DFT results

Task: estimate the strained cells' levels (r2SCAN, without spin-orbit coupling) result for CdLaAsO (space group P4/nmm, no. 129).
Answer: valence-band deformation potential 3.7 eV

Task: estimate the GGA-PBEsol result for Ti2CN (space group R-3m, no. 166).
Answer: resistivity of a square wire of width 8 nm at 300 K 23.3 μΩ·cm

Task: estimate the HSE result for ScAsO3 (space group Pnma, no. 62).
Answer: heat of formation -2.37 eV per atom

Task: estimate the the Boltzmann equation for a metal (r2SCAN, scaled by Ziman's formula, with PBEsol's spin-orbit correction) result for Pt3Se4 (space group R-3m).
Answer: r2SCAN Ziman electron-phonon resistivity at 77 K, SOC-corrected where applicable 6.29 μΩ·cm

Q: What does DD-r2SCANH with spin-orbit coupling give for HgAl2S4 (space group I-4)?
A: The smallest vertical gap relative to the band gap E_g, both from DD-r2SCANH is 0.09 eV.

Q: What does HSE give for Sr3Nd2Sn4 (space group P21/c) (remark: 4f levels left out)?
A: The calculated energy gap is 0.44 eV.

Q: What does r²SCAN give for Rh5Ni3 (space group Cmmm, no. 65)?
A: The magnetic moment per atom is 0.73 μB per atom.

Task: estimate the r²SCAN result for GaBe2Ti2 (space group Cmmm, no. 65).
Answer: mean atomic volume 12.8 Å³ per atom